[GGA-PBEsol] ordered Mg₀.₇₅Zn₀.₂₅Se in P4̄3m, No. 215, temperature: 300: lattice thermal conductivity in its best direction at 300 K by the Boltzmann equation in PBEsol = 12.44 W/(m K), mean lattice thermal conductivity with one isotope of each element at 300 K by the Boltzmann equation in PBEsol = 13.06 W/(m K), share of the heat-carrying phonons' scattering that is by four-phonon collisions at 300 K by the Boltzmann equation in PBEsol = 17.0 %, free path beyond which half of the heat is carried at 300 K by the Boltzmann equation in PBEsol = 116.3 nm, lattice thermal conductivity along a at 300 K by the Boltzmann equation in PBEsol = 12.44 W/(m K), lattice thermal conductivity along b at 300 K by the Boltzmann equation in PBEsol = 12.44 W/(m K)
[GGA-PBEsol] In₂Ag₂Te₃S in C2, No. 5, temperature: 300: lattice thermal conductivity in its best direction at 300 K by the Boltzmann equation in PBEsol = 1.61 W/(m K), mean lattice thermal conductivity with one isotope of each element at 300 K by the Boltzmann equation in PBEsol = 1.50 W/(m K), share of the heat-carrying phonons' scattering that is by four-phonon collisions at 300 K by the Boltzmann equation in PBEsol = 25.1 %, free path beyond which half of the heat is carried at 300 K by the Boltzmann equation in PBEsol = 80.2 nm, lattice thermal conductivity along a at 300 K by the Boltzmann equation in PBEsol = 1.60 W/(m K), lattice thermal conductivity along b at 300 K by the Boltzmann equation in PBEsol = 1.57 W/(m K)
[GGA-PBEsol] Ca6HfS8 in Fm-3m, temperature: 300: lattice thermal conductivity in its best direction at 300 K by the Boltzmann equation in PBEsol = 5.58 W/(m K), mean lattice thermal conductivity with one isotope of each element at 300 K by the Boltzmann equation in PBEsol = 5.68 W/(m K), share of the heat-carrying phonons' scattering that is by four-phonon collisions at 300 K by the Boltzmann equation in PBEsol = 7.0 %, free path beyond which half of the heat is carried at 300 K by the Boltzmann equation in PBEsol = 19.5 nm, lattice thermal conductivity along a at 300 K by the Boltzmann equation in PBEsol = 5.58 W/(m K), lattice thermal conductivity along b at 300 K by the Boltzmann equation in PBEsol = 5.58 W/(m K)
[GGA-PBEsol] BaTeS₃ in Pnma, No. 62, temperature: 300: lattice thermal conductivity in its best direction at 300 K by the Boltzmann equation in PBEsol = 0.76 W/(m K), mean lattice thermal conductivity with one isotope of each element at 300 K by the Boltzmann equation in PBEsol = 0.63 W/(m K), share of the heat-carrying phonons' scattering that is by four-phonon collisions at 300 K by the Boltzmann equation in PBEsol = 20.1 %, free path beyond which half of the heat is carried at 300 K by the Boltzmann equation in PBEsol = 3.4 nm, lattice thermal conductivity along a at 300 K by the Boltzmann equation in PBEsol = 0.76 W/(m K), lattice thermal conductivity along b at 300 K by the Boltzmann equation in PBEsol = 0.56 W/(m K)
[GGA-PBEsol] zircon-type lutetium orthoarsenate, temperature: 300: lattice thermal conductivity in its best direction at 300 K by the Boltzmann equation in PBEsol = 11.13 W/(m K), mean lattice thermal conductivity with one isotope of each element at 300 K by the Boltzmann equation in PBEsol = 9.52 W/(m K), share of the heat-carrying phonons' scattering that is by four-phonon collisions at 300 K by the Boltzmann equation in PBEsol = 5.1 %, free path beyond which half of the heat is carried at 300 K by the Boltzmann equation in PBEsol = 45.4 nm, lattice thermal conductivity along a at 300 K by the Boltzmann equation in PBEsol = 8.70 W/(m K), lattice thermal conductivity along b at 300 K by the Boltzmann equation in PBEsol = 8.70 W/(m K)
[GGA-PBEsol] melilite-type ZnBa₂Ge₂O₇, temperature: 300: lattice thermal conductivity in its best direction at 300 K by the Boltzmann equation in PBEsol = 2.00 W/(m K), mean lattice thermal conductivity with one isotope of each element at 300 K by the Boltzmann equation in PBEsol = 1.88 W/(m K), share of the heat-carrying phonons' scattering that is by four-phonon collisions at 300 K by the Boltzmann equation in PBEsol = 14.9 %, free path beyond which half of the heat is carried at 300 K by the Boltzmann equation in PBEsol = 35.9 nm, lattice thermal conductivity along a at 300 K by the Boltzmann equation in PBEsol = 2.00 W/(m K), lattice thermal conductivity along b at 300 K by the Boltzmann equation in PBEsol = 2.00 W/(m K)
[GGA-PBEsol] NiHo₂BaO₅ in Immm, No. 71, temperature: 300 (remark: without scattering by spins): lattice thermal conductivity in its best direction at 300 K by the Boltzmann equation in PBEsol = 3.80 W/(m K), mean lattice thermal conductivity with one isotope of each element at 300 K by the Boltzmann equation in PBEsol = 2.96 W/(m K), lattice thermal conductivity along a at 300 K by the Boltzmann equation in PBEsol = 3.80 W/(m K), lattice thermal conductivity along b at 300 K by the Boltzmann equation in PBEsol = 2.74 W/(m K), lattice thermal conductivity along c at 300 K by the Boltzmann equation in PBEsol = 2.30 W/(m K)
[GGA-PBEsol] La₃NTe₃ in Pnma, No. 62, temperature: 300: lattice thermal conductivity in its best direction at 300 K by the Boltzmann equation in PBEsol = 1.76 W/(m K), mean lattice thermal conductivity with one isotope of each element at 300 K by the Boltzmann equation in PBEsol = 1.09 W/(m K), share of the heat-carrying phonons' scattering that is by four-phonon collisions at 300 K by the Boltzmann equation in PBEsol = 4.7 %, free path beyond which half of the heat is carried at 300 K by the Boltzmann equation in PBEsol = 13.0 nm, lattice thermal conductivity along a at 300 K by the Boltzmann equation in PBEsol = 0.69 W/(m K), lattice thermal conductivity along b at 300 K by the Boltzmann equation in PBEsol = 1.76 W/(m K)
[GGA-PBEsol] alpha-manganese(IV) oxide, temperature: 300 (remark: without scattering by spins): lattice thermal conductivity in its best direction at 300 K by the Boltzmann equation in PBEsol = 81.04 W/(m K), mean lattice thermal conductivity with one isotope of each element at 300 K by the Boltzmann equation in PBEsol = 47.72 W/(m K), lattice thermal conductivity along a at 300 K by the Boltzmann equation in PBEsol = 30.99 W/(m K), lattice thermal conductivity along b at 300 K by the Boltzmann equation in PBEsol = 30.99 W/(m K), lattice thermal conductivity along c at 300 K by the Boltzmann equation in PBEsol = 81.04 W/(m K); vs experimental value: thermal conductivity 0.65 W/(m K) (α, 300 K, n-type, hydrothermally synthesized sample)